First-principles data

According to HSE06 ΔSCF on r2SCAN geometries, the H interstitial complexed with a Si atom occupying an Al lattice site in B3 aluminum arsenide (charge 0, atom: As with 3 Al at 2.46 Å and 1 Si at 2.84 Å, 2.8 Å from the defect) (remark: such values missed their lab check; one k-point can split like atoms by about 0.3 eV) has an As 3d core-electron binding energy shift (ΔCEBE) relative to the pristine lattice of -0.38 eV.
At the r2SCAN ΔSCF on HSE06 geometries level, an As atom (bonded to 3 Ga at 2.43 to 2.44 Å and 1 Al at 2.44 Å; 2.8 Å from the defect's centre; 5.0 Å into the Al0.25Ga0.75As from the interface) at interstitial H (charge -1; 4.8 Å into the Al0.25Ga0.75As from the interface) in a stack of epitaxial Al₀.₂₅Ga₀.₇₅As constrained to the in-plane lattice of its GaAs(001) substrate (remark: atoms' shifts narrowly missed their lab check; one small model of the interface; the alloy is an ordered stand-in) shows a XPS binding-energy shift of As 3d from the same atom's defect-free value of -0.44 eV.
At the HSE06 ΔSCF level, an As atom (bonded to 1 Si at 2.42 Å, 1 Ga at 2.48 Å and 1 In at 2.67 Å; bonded to the added Si; 0.5 Å into the In0.5Ga0.5As from the interface) at a Ga dangling bond (backed by three As) with Si in place of the Ga (charge +1; spin moment 1 μB; 1.0 Å into the In0.5Ga0.5As from the interface) in a stack of Al2O3 on In0.5Ga0.5As(110) (remark: atoms' shifts narrowly missed their lab check; one small model of the interface; the alloy is an ordered stand-in; the mean of any spin-split line) shows a XPS binding-energy shift of As 3d from the same atom's defect-free value of 0.63 eV.
According to PBEsol ΔSCF on HSE06 geometries, an As atom (bonded to 1 As at 2.52 Å and 2 Ga at 2.52 to 2.55 Å; 1.5 Å from the defect's centre; 0.8 Å into the GaAs from the interface) at an As dangling bond (backed by two Ga) with added Cl (charge 0; 0.5 Å into the GaAs from the interface) in a stack of Al₂O₃/As-terminated GaAs(001) (remark: atoms' shifts narrowly missed their lab check; one small model of the interface; the passivant doesn't stay bonded at the defect; the defect has rebonded away from its first site) has a XPS binding-energy shift of As 3d from the same atom's defect-free value of -0.01 eV, an initial-state part of the defect-induced As 3d BE shift (same atom, with vs. without the defect) of 0.21 eV and a final-state term of ΔEB(As 3d) relative to the same atom in the defect-free model of -0.22 eV.